Computed values

Compound & Space group & Functional & Remark & Bulk modulus K [GPa] & experimental value \\
\hline
ThPt3 & P63/mmc & DFT (PBEsol) & - & 199 & - \\
CsRbSBr3I3 & R3m, no. 160 & PET-MAD-S 1.6 (machine-learned potential) & - & 11 & - \\
ordered AlP0.375As0.25Sb0.375 & Pm, no. 6 & PET-OMAD-S (machine-learned potential) & - & 65 & - \\
Ti8Mn4BeOs3 & Pm-3m, no. 221 & DFT (PBE) & - & 191 & - \\
W2TiVO8 & Cmmm, no. 65 & MACE-MPA-0 (machine-learned potential) & doubtful: it relaxed to a cell whose proportions differ from the given one's by over 8% & 177 & - \\
Lu3Sc2N5 & R-3m, no. 166 & PET-MAD-S 1.6 (machine-learned potential) & - & 176 & - \\
NaCl-type tin telluride & - & r2SCAN meta-GGA & - & 44 & bulk modulus 43.3 GPa (cubic, single crystal, 250 K, from single-crystal elastic constants) \\
ScIn2Ga3N6 & Cm & DFT (PBE) & - & 145 & - \\
Au5CuSn6 & P-3m1, no. 164 & DFT (PBE) & - & 75 & - \\
GeBi2Se2Te2 & R3m & DFT-LDA & - & 44 & - \\
Cd2SiGeAs4 & I-4 & DFT-LDA & - & 68 & - \\
ordered Mg0.2Zn0.8S0.6Se0.4 & R3m, no. 160 & DFT (PBE) & - & 62 & - \\